According to r2SCAN meta-GGA, cubic Ce₃Sn (space group Pm3̄m, no. 221) has a bulk modulus of 38 GPa.
According to r2SCAN meta-GGA, orthorhombic Ca₃InGa (space group Cmcm, no. 63) has a reflectance (450 nm) of 50 %, a reflectance (550 nm) of 64 %, a reflectance (633 nm) of 70 % and a reflectance (650 nm) of 71 %.
At the r2SCAN meta-GGA level, Mo6Fe7 (space group R-3m) shows a mean Bader charge (Mo) of 0.24 e and a mean Bader charge (Fe) of -0.21 e.
According to r²SCAN+rVV10, cubic Zr₆RuBr₁₅ (space group Im3̄m, no. 229) has a site moments (Zr) of 0.07 μB and a site moments (Ru) of -0.06 μB.